At the a collision-limit estimate on CCSD(T)//PBE0-D3(BJ) level, the gas-phase reaction Mo(CO)5(NMe3) → Mo(CO)4(NMe3) + CO (remark: not checked against measurements) shows a log10 of an upper bound on the high-pressure rate constant in s⁻¹ (200 °C) of 2.2, a log10 of an upper bound on the high-pressure rate constant in s⁻¹ (300 °C) of 5.0 and a log10 of an upper bound on the high-pressure rate constant in s⁻¹ (400 °C) of 6.8.
At the ωB97X-D3(BJ) level, the formation of RhH(NH₂)Cl(PF₃) from RhCl(PF₃) and NH₃ by gas-phase oxidative addition (remark: a species has a lower, rearranged form) shows a Hirshfeld charge on the Rh in the product of 0.34 e.
At the transition-state theory on optB88-vdW//r2SCAN+rVV10 level, the reaction O-H* + SiMe3(NEt2) → O-SiMe3* + HNEt2 (SiMe3(NEt2) = (diethylamino)trimethylsilane) on amorphous SiO₂ with 4.1 OH/nm² (1.45 nm² supercell, gas pressure 10 Pa) (remark: r2SCAN+rVV10 missed its lab check on sticking probabilities; one patch of a glass that a learned potential made; the adsorbed and transition states count from slightly different forms of the surface; the reference surface relaxed to a lower form; the slab has a lower form) shows a Arrhenius activation energy of the reaction from the adsorbed state (250 °C) of 0.43 eV and a log10 of the rate constant of the reaction from the adsorbed state in s⁻¹ (250 °C) of 7.5.
At the RPBE on r2SCAN geometries level, the Al recoil in aluminum nitride [P6₃mc] (B4 (wurtzite) structure, knock-on atom with 4 bonds to N, 192-atom box at 0 K, knock-on direction [-0.51 0.89 -0.38 -1], 42° from aiming at a first neighbour, N atom at forward distance 4.3 Å and lateral offset 0.5 Å, one simulation with 51.4 eV initial kinetic energy) (remark: not checked against measurements) shows an energy stored in the relaxed damage of 11.32 eV.
At the harmonic transition-state theory on optB88-vdW//rev-vdW-DF2 level, F atom transfer from adsorbed WO₂F₂ to the Si-terminated (112) surface of tetragonal WSi₂, leaving WO₂F* (remark: the same calculation in rev-vdW-DF2 missed its lab check on barriers; the barrier may be too low, as DFT didn't follow the whole path) shows a log10 of the forward rate constant in s⁻¹ (200 °C) of 8.5, a log10 of the forward rate constant in s⁻¹ (300 °C) of 9.2, a log10 of the forward rate constant in s⁻¹ (400 °C) of 9.7, a log10 of the backward rate constant in s⁻¹ (300 °C, per site at unit coverages) of 2.4 and a log10 of the reaction probability per collision from the gas (300 °C) of 0.0.
At the transition-state theory on rev-vdW-DF2//r2SCAN+rVV10 level, bis(cyclopentadienyl)dimethylhafnium adsorbed on a full inhibitor layer of aniline (bound by aniline → C6H6N* + ½ H2; 2.0 per nm²) on bare W(110) (1.48 nm² cell) (remark: not checked against measurements; with estimated vibrations) shows a Arrhenius activation energy of molecular desorption (250 °C) of 0.71 eV, a log10 of the rate constant of molecular desorption in s⁻¹ (150 °C) of 9.3, a log10 of the rate constant of molecular desorption in s⁻¹ (250 °C) of 10.9 and a log10 of the rate constant of molecular desorption in s⁻¹ (350 °C) of 12.0.
At the r2SCAN molecular dynamics level, one impact of a neutral 15 eV Ar atom on bare monoclinic HfO2(-111) (incident along the normal, aimed at a point 0.1 Å from the highest atom, which is O, on a line that passes 0.10 Å from O at the top and 1.82 Å from Hf 0.9 Å below the top, slab at 0 K, depths below the host's highest atom, negative above it) (remark: one trajectory, not a mean) shows a distance from the projectile to its nearest atom (at 93.8 fs) of 3.21 Å and a distance from the projectile to its nearest atom (at 120.8 fs) of 3.89 Å.
At the r2SCAN-D4//ωB97X-D3(BJ) level, the gas-phase dissociative electron attachment e⁻ + Si(O)HBr → Si(O)H + Br⁻ (remark: not checked against measurements) shows a thermochemical threshold energy at 0 K of 0.40 eV.
At the LDA + Kubo-Greenwood on PBEsol geometries level, disorder due to antisite defects in Al₆Re [Cmcm] (chemical long-range order 0.75 on a scale from 0 for random to 1 for ordered, stationary atoms, mean over directions) (remark: not checked against measurements; the perfect host distorts too) shows a residual resistivity of 161 μΩ cm.
At the rev-vdW-DF2 level, B6C [Cmcm] shows a shortest B-B distance of 1.693 Å, a shortest B-C distance of 1.541 Å and a shortest C-C distance of 3.175 Å.
At the r2SCAN+rVV10 level, the 12-formula-unit anatase TiO₂ cell containing 2 Y_Ti and 1 oxygen vacancy (V_O) (most stable configuration found, fully relaxed cell, P1 symmetry) (remark: not checked against measurements) shows a mean bond length of Ti of 1.923 Å, a shortest bond of Ti of 1.798 Å, an effective coordination number of Ti of 5.4, a largest displacement of Ti from its ideal site of 0.40 Å, a mean bond length of Y of 2.210 Å and a shortest bond of Y of 2.125 Å.
At the r2SCAN+rVV10 level, one V atom on free-standing monolayer h-BN with a four-atom hole (one N and its three neighbours) whose 6 rim atoms each carry one H (remark: this method missed its lab check) shows a binding energy (at its deepest site, against the free atom, positive if bound) of 0.70 eV, an energy relative to the free atom (at the transition state for passing through) of 0.22 eV, an energy relative to bulk V (at its deepest site) of 4.21 eV, an energy relative to bulk V (at the transition state for passing through) of 5.13 eV, an energy relative to an adatom on the pristine sheet (at its deepest site) of -0.04 eV and an energy relative to an adatom on the pristine sheet (at the transition state for passing through) of 0.89 eV.
According to rev-vdW-DF2//r2SCAN+rVV10, a full inhibitor layer of 3-hexyne (bound by hexyne → C6H9* + ½ H2) on bare Pt(111) (1.67 nm² cell, 3.0 molecules per nm²) (remark: r2SCAN+rVV10 missed its lab check on layers' densities and losses) has a mean reaction energy per molecule of -1.93 eV and a reaction energy of putting back the most weakly held molecule of -0.96 eV.
At the LDA level, perovskite-phase PbZrO₃ (stress-free R3c crystal, a ≤ b ≤ c along the pseudocubic cell edges) (remark: not checked against measurements) shows a mean polar displacement of Zr along a of 0.121 Å, a mean polar displacement of Zr along b of 0.121 Å and a mean polar displacement of Zr along c of 0.121 Å.
At the B2GP-PLYP-D3(BJ)//ωB97X-D3(BJ) level, dissociative ionization of gas-phase SiCl₂Br by electron impact to give SiClBr⁺ + Cl + 2e⁻ (remark: not checked against measurements) shows a thermochemical threshold energy at 0 K of 12.16 eV.
At the r2SCAN-D4/SMD//B3LYP-D4 level, the aqueous HCl + Ti(OH)₃(NHTi(OH)₃) reaction that gives Ti(OH)₃(NH₂) + TiCl(OH)₃ (1 mol dm⁻³ in pure water, undissociated forms, no explicit solvent) (remark: checked against only a few measurements) shows a Gibbs energy of reaction at 25 °C of -114.1 kJ/mol.
At the r2SCAN-D4/SMD//B3LYP-D4 level, Hf–O bond cleavage in Hf(OH)₃-OHf(OH)₃ (a cluster model of HfO₂) by OH⁻ in aqueous solution (with 3 extra water molecules treated explicitly, 1 mol L⁻¹ etchant, via hydrolysis) (remark: this method missed its lab check; includes the metal's uptake of water; the metal may hold too few waters; forms with a further bridge, which can be much lower, were left out) shows a Gibbs energy of the reactant complex relative to the separated reactants (25 °C) of -136.6 kJ/mol, a Gibbs energy of the transition state relative to the separated reactants (Hf-O breaks, 25 °C) of -88.3 kJ/mol and a Gibbs energy of the product complex relative to the separated reactants (25 °C) of -88.1 kJ/mol.
According to ωB97M-V//ωB97X-D3(BJ), an intermediate of the gas-phase reaction HN(CH3)2 + Si(OCH3)(OSiH3)3 → CH3OH + Si(OSiH3)3(N(CH3)2) (singlet, whose only reacting bonds are the old H-N and the new Si-N; second reactant: a molecular model of a methoxy group; surface modeled: silica) (remark: not checked against measurements) has an enthalpy at 298 K relative to the separated reactants of 69.1 kJ/mol.
At the r2SCAN + defect scattering theory level, F_Si in cobalt monosilicide [P2₁3] (remark: not checked against measurements; only the initial slope, as a whole at.% may add far less; may not be converged with the cell's size; it's magnetic in only some functionals) shows a residual resistivity in the dilute limit of 1940 μΩ cm per at.%.
At the PBE0-D3(BJ)/SMD//B3LYP-D4 with no outer waters and a literature proton hydration energy level, the aqueous equilibrium C2H5O7P2³⁻ ⇌ C2H4O7P2⁴⁻ + H⁺ (ligand, in any protonation state: 1-hydroxyethane-1,1-diphosphonate) (remark: the same calculation in ωB97M-V/SMD missed its lab check; the method's mean absolute error on like measurements is 3.8 log units) shows a pKa at 25 °C of 22.7.
At the collision-limit rate theory on PW6B95-D3(BJ)//ωB97X-D3(BJ) level, the exchange reaction Ta(CH₃)₃Cl₂(g) + BH₃(g) → TaH(CH₃)₃Cl(g) + BH₂Cl(g) (remark: not checked against measurements; no saddle was found, and the real rate may be far lower) shows a log10 of an upper bound on the rate constant in cm³ molecule⁻¹ s⁻¹ (100 °C, high-pressure limit) of -19.8, a log10 of an upper bound on the rate constant in cm³ molecule⁻¹ s⁻¹ (200 °C, high-pressure limit) of -17.2, a log10 of an upper bound on the rate constant in cm³ molecule⁻¹ s⁻¹ (300 °C, high-pressure limit) of -15.5 and a log10 of an upper bound on the rate constant in cm³ molecule⁻¹ s⁻¹ (400 °C, high-pressure limit) of -14.3.
According to LDA on r2SCAN+rVV10 geometries, the (010) 180° DW in polar Pca21-phase ZrO₂ (tetragonal distortion pattern preserved, polar layers aligned, strain perpendicular to the polar axis of +3% along a and 0% along b) (remark: not checked against measurements) has a wall energy of 336.7 mJ/m² and a barrier for the whole wall to move one step (with oxygen staying in its cation tetrahedron) of 33.6 mJ/m².
At the LAK on r2SCAN geometries level, Si₃Ge (P-4m2) with a substitutional Sn concentration of 7.5×10²⁰/cm³ (2.08% of Si lattice sites) (ordered alloy, periodic array of neutral dopants, site beside 2 Si and 2 Ge, at the undoped r2SCAN lattice, site symmetry mm2, no spin-orbit coupling) (remark: not checked against measurements; another form is close in energy, and other methods may prefer it) shows a band velocity relative to the undoped band's (corrected for the array's band folding, conduction band, at the level that one electron per dopant would reach) of 0.99, a spectral weight kept by the unfolded band (conduction band, at the level that one electron per dopant would reach) of 99 %, a share of the band on Sn (conduction band, at the level that one electron per dopant would reach) of 2.0 % and a share of the band on the replaced atom before doping (conduction band, at the level that one electron per dopant would reach) of 1.5 %.
According to r²SCAN, Pt2Mo-type VNi₂ (structure optimized with r2SCAN, axes chosen so that c > b > a) has a ballistic conductance per area (across the (111) plane) of 1.33 ×10¹⁵ S/m².